Formula	Symmetry	Method	Result
tetragonal Fr2CuBrCl3	I4mm, #107	r2SCAN+rVV10	nearest neighbours (Cu–Cl) 2.30 Å; nearest neighbours (Cu–Br) 2.46 Å; nearest neighbours (Fr–Cl) 3.49 Å
orthorhombic Y2IrZn	Amm2, #38	r2SCAN meta-GGA	nearest neighbours (Ir–Zn) 2.62 Å; nearest neighbours (Y–Zn) 2.96 Å; nearest neighbours (Y–Ir) 2.99 Å
cubic double perovskite Sr2MnWO6	Fm-3m	r2SCAN+U	nearest neighbours (W–O) 1.91 Å; nearest neighbours (Mn–O) 2.11 Å; nearest neighbours (Sr–O) 2.85 Å
monoclinic K2MgBr6	C2/m, #12	r2SCAN+rVV10	nearest neighbours (Mg–Br) 2.53 Å; nearest neighbours (K–Br) 3.16 Å
K3V2MoO8	P-3m1	r2SCAN+U	nearest neighbours (V–O) 1.65 Å; nearest neighbours (Mo–O) 2.10 Å; nearest neighbours (K–O) 2.56 Å
orthorhombic Zr2Rh3Pt3	Pmmm, #47	r2SCAN meta-GGA	nearest neighbours (Zr–Rh) 2.76 Å; nearest neighbours (Rh–Pt) 2.78 Å; nearest neighbours (Pt–Pt) 2.80 Å
tetragonal Ba3Dy2O5Cl2	I4/mmm, #139	r2SCAN meta-GGA	nearest neighbours (Dy–O) 2.13 Å; nearest neighbours (Ba–O) 2.74 Å; nearest neighbours (Dy–Cl) 2.99 Å
orthorhombic Nd2Rh3Ge5	Ibam, #72	r2SCAN meta-GGA	nearest neighbours (Rh–Ge) 2.41 Å; nearest neighbours (Nd–Ge) 3.01 Å
VCu	P21/m	r2SCAN meta-GGA	nearest neighbours (Cu–Cu) 2.53 Å; nearest neighbours (V–V) 2.53 Å
tetragonal ordered Zr0.8Ti0.2Zn	P4/mmm, #123	r2SCAN meta-GGA	nearest neighbours (Ti–Zn) 2.73 Å; nearest neighbours (Zr–Zn) 2.87 Å
cubic Ta6RuGa	Pm-3, #200	r2SCAN meta-GGA	nearest neighbours (Ta–Ta) 2.54 Å; nearest neighbours (Ta–Ru) 2.87 Å; nearest neighbours (Ta–Ga) 2.88 Å
cubic sodium bromate	P213, #198	r2SCAN meta-GGA	nearest neighbours (Br–O) 1.66 Å; nearest neighbours (Na–O) 2.40 Å
tetragonal MnGaRuO6	P42nm, #102	r2SCAN+U	nearest neighbours (Mn–O) 1.88 Å; nearest neighbours (Ru–O) 1.93 Å; nearest neighbours (Ga–O) 1.94 Å
rhombohedral Sc3MnFe8	R3m, #160	r2SCAN meta-GGA	nearest neighbours (Fe–Fe) 2.46 Å; nearest neighbours (Sc–Fe) 2.83 Å; nearest neighbours (Mn–Fe) 2.86 Å
orthorhombic BaMgPt	Pnma, #62	r2SCAN meta-GGA	nearest neighbours (Mg–Pt) 2.71 Å; nearest neighbours (Ba–Pt) 3.30 Å
monoclinic Tl2YNpCl8	P2/m, #10	r2SCAN+rVV10	nearest neighbours (Y–Cl) 2.58 Å; nearest neighbours (Np–Cl) 2.69 Å; nearest neighbours (Tl–Cl) 3.12 Å
hexagonal Zr4SnN2S	P-6m2, #187	r2SCAN meta-GGA	nearest neighbours (Zr–N) 2.28 Å; nearest neighbours (Zr–S) 2.66 Å; nearest neighbours (Zr–Sn) 3.07 Å
Fr3Mn2O8	R-3m	r2SCAN+U	nearest neighbours (Mn–O) 1.61 Å; nearest neighbours (Fr–O) 3.15 Å
orthorhombic YMg5Ni2	Immm, #71	r2SCAN meta-GGA	nearest neighbours (Mg–Ni) 2.61 Å; nearest neighbours (Y–Ni) 2.97 Å
monoclinic La2Zn2Ge	C2/m, #12	r2SCAN meta-GGA	nearest neighbours (Zn–Zn) 2.45 Å; nearest neighbours (Zn–Ge) 2.49 Å; nearest neighbours (La–Zn) 3.20 Å; nearest neighbours (La–Ge) 3.22 Å
monoclinic KBiHgS3	P21/m, #11	r2SCAN+rVV10	nearest neighbours (Hg–S) 2.53 Å; nearest neighbours (Bi–S) 2.57 Å; nearest neighbours (K–S) 3.22 Å
triclinic Mn2Cr13S20	P-1, #2	r2SCAN meta-GGA	nearest neighbours (Cr–S) 2.36 Å; nearest neighbours (Mn–S) 2.47 Å
orthorhombic Rb2CuNiO4	Fdd2, #43	r2SCAN+U	nearest neighbours (Ni–O) 1.78 Å; nearest neighbours (Cu–O) 1.81 Å; nearest neighbours (Rb–O) 2.67 Å
rhombohedral HgP2	R3m, #160	r2SCAN+rVV10	nearest neighbours (P–P) 2.25 Å; nearest neighbours (Hg–Hg) 3.26 Å
trigonal Cs3RbZn2Cl8	P-3m1, #164	r2SCAN+rVV10	nearest neighbours (Zn–Cl) 2.20 Å; nearest neighbours (Rb–Cl) 3.04 Å; nearest neighbours (Cs–Cl) 3.28 Å
cubic V6IrGe	Pm-3, #200	r2SCAN meta-GGA	nearest neighbours (V–V) 2.35 Å; nearest neighbours (V–Ir) 2.65 Å; nearest neighbours (V–Ge) 2.66 Å
monoclinic Ti5Te8	C2/m, #12	r2SCAN+rVV10	nearest neighbours (Ti–Te) 2.70 Å
triclinic Cu2Fe3Sn(PO4)6	P1, #1	r2SCAN+U	nearest neighbours (P–O) 1.50 Å; nearest neighbours (Fe–O) 1.89 Å; nearest neighbours (Cu–O) 1.94 Å; nearest neighbours (Sn–O) 1.98 Å
tetragonal LaIrGe2Si	I4mm, #107	r2SCAN meta-GGA	nearest neighbours (Ir–Si) 2.32 Å; nearest neighbours (Ir–Ge) 2.47 Å; nearest neighbours (La–Ge) 3.22 Å
rhombohedral ScCm(BO3)2	R-3, #148	r2SCAN meta-GGA	nearest neighbours (B–O) 1.38 Å; nearest neighbours (Sc–O) 2.11 Å; nearest neighbours (Cm–O) 2.39 Å
monoclinic Li4RhOsO6	C2, #5	r2SCAN meta-GGA	nearest neighbours (Os–O) 1.98 Å; nearest neighbours (Rh–O) 2.05 Å; nearest neighbours (Li–O) 2.07 Å
Rb3CaCe3Se8	R-3m	r2SCAN+rVV10	nearest neighbours (Ce–Se) 2.88 Å; nearest neighbours (Ca–Se) 2.97 Å; nearest neighbours (Rb–Se) 3.42 Å